Computed values

When GaCuAgSc in F-43m, No. 216 is calculated with HSE, the bulk modulus B<sub>0</sub> is 101 GPa.
We ran GGA-PBEsol on Ti<sub>3</sub>GeN in Cmcm, No. 63 and found that its bulk modulus B<sub>0</sub> is 181 GPa.
When FeMoCoPt in P4/mmm (2 + 2 superlattice) is calculated with PET-OMat-S (machine-learned potential), the bulk modulus B<sub>0</sub> is 196 GPa.
When MgSiAsP in P-4, No. 81 (2 + 2 superlattice) is calculated with GGA-PBEsol, the bulk modulus B<sub>0</sub> is 68 GPa.
When NiAuCuIn in P42/mmc is calculated with MACE-MPA-0 (machine-learned potential), the bulk modulus B<sub>0</sub> is 131 GPa.
When Ca2MgGa7 in P-4m2 is calculated with PET-OMat-S (machine-learned potential), the bulk modulus B<sub>0</sub> is 48 GPa.
We ran rev-vdW-DF2 on PtTaSe<sub>4</sub> in P-3m1, No. 164 (1 + 1 superlattice) and found that its bulk modulus B<sub>0</sub> is 40 GPa.
We ran MACE-MPA-0 (machine-learned potential) on InMg<sub>2</sub>SrO in P4/mmm, No. 123 and found that its bulk modulus B<sub>0</sub> is 57 GPa.
We ran r²SCAN on ZnCo<sub>2</sub>Mn<sub>2</sub>Hf in Imm2, No. 44 (1 + 1 superlattice) (remark: not the ground state; doubtful: it relaxed to a cell whose proportions differ from the given one's by over 8%) and found that its bulk modulus B<sub>0</sub> is 120 GPa.
We ran PET-OMat-S (machine-learned potential) on ordered Cd<sub>0.5</sub>Hg<sub>0.5</sub>Ru<sub>2</sub>P in Amm2, No. 38 (1 + 1 superlattice) and found that its bulk modulus B<sub>0</sub> is 140 GPa.
We ran EAM (force field) on AgNiCo<sub>4</sub> in Amm2, No. 38 and found that its bulk modulus B<sub>0</sub> is 151 GPa.
When SnNiSr in C2/m, No. 12 is calculated with SevenNet-0 (machine-learned potential), the bulk modulus B<sub>0</sub> is 43 GPa.